First-principles data

With rev-vdW-DF2, we obtain for a neutral scandium-on-iridium antisite (Sc$_{\mathrm{Ir}}$) in Ir$_3$Sc$_3$Ge$_2$Si (P31m) (cell size N$_{atoms}$ = 27) a D(E) averaged from about 0.4 eV below to about 0.4 eV above E$_F$ of 0.336 states/eV per atom.
With r²SCAN+rVV10, we obtain for an indium atom occupying a molybdenum lattice site (In$_{\mathrm{Mo}}$) in MoTiS$_2$Te$_2$ (P$\bar{6}$m2) (1 out of 4) a D(E) averaged from about 0.4 eV below to about 0.4 eV above E$_F$ of 0.569 states/eV per atom.
Calculations on Pt$_4$La (I4/mmm) with optB88-vdW yield a D(E) averaged from about 0.4 eV below to about 0.4 eV above E$_F$ of 1.032 states/eV per atom.
Calculations on 2H-tantalum disulphide with optB88-vdW yield a D(E) averaged from about 0.4 eV below to about 0.4 eV above E$_F$ of 0.644 states/eV per atom.
Calculations on a silver atom occupying a magnesium lattice site (Ag$_{\mathrm{Mg}}$) in In$_5$NiMg (P4/mmm) (1 out of 4) with WC yield a D(E) averaged from about 0.4 eV below to about 0.4 eV above E$_F$ of 0.439 states/eV per atom.
Calculations on ordered Cd$_{0.75}$Hg$_{0.25}$SnTe$_2$ (C2/m) with DFT-PBEsol yield a D(E) averaged from about 0.4 eV below to about 0.4 eV above E$_F$ of 0.320 states/eV per atom.
With DFT-r2SCAN, we obtain for Y2Ni4AlSi3 (P-4m2) a D(E) averaged from about 0.4 eV below to about 0.4 eV above E$_F$ of 0.563 states/eV per atom.
With DFT-r2SCAN, we obtain for an yttrium atom occupying a lanthanum lattice site (Y$_{\mathrm{La}}$) (next to 8 Co, 6 Ge, 4 La and 4 P) in Co$_4$La$_2$Ge$_3$P (P4mm) (1 out of 6) (remark: doubtful) a D(E) averaged from about 0.4 eV below to about 0.4 eV above E$_F$ of 0.593 states/eV per atom, a spin polarisation of the electronic states near the Fermi level of 5.26 %, a M$_{tot}$ per cell of 7.055 μ_B and a largest single-site spin moment (m$_{max}$) of 1.007 μ_B.
Calculations on a neutral carbon interstitial defect (C$_{\mathrm{i}}$) in CuIr$_2$Zr (P4/mmm) (cell size N$_{atoms}$ = 32) with mBEEF yield a D(E) averaged from about 0.4 eV below to about 0.4 eV above E$_F$ of 0.459 states/eV per atom.
With DFT-PBEsol, we obtain for a neutral phosphorus-on-molybdenum antisite (P$_{\mathrm{Mo}}$) (next to 5 As and 3 P) in ordered MoP$_{0.75}$As$_{1.25}$ (Cm) (cell size N$_{atoms}$ = 36) a D(E) averaged from about 0.4 eV below to about 0.4 eV above E$_F$ of 0.354 states/eV per atom.
With DFT-HSE06, we obtain for a neutral missing indium atom (v$_{\mathrm{In}}$) in InAu$_3$ (Pm$\bar{3}$m) (cell size N$_{atoms}$ = 32) (remark: doubtful) a D(E) averaged from about 0.4 eV below to about 0.4 eV above E$_F$ of 0.254 states/eV per atom.
With DFT-PBEsol, we obtain for Fe substituting for Si in Co2Si (Pnma) (12.5% Fe) a D(E) averaged from about 0.4 eV below to about 0.4 eV above E$_F$ of 0.985 states/eV per atom, a spin polarisation of the electronic states near the Fermi level of -4.94 %, a M$_{tot}$ per cell of 9.271 μ_B and a largest single-site spin moment (m$_{max}$) of 2.398 μ_B.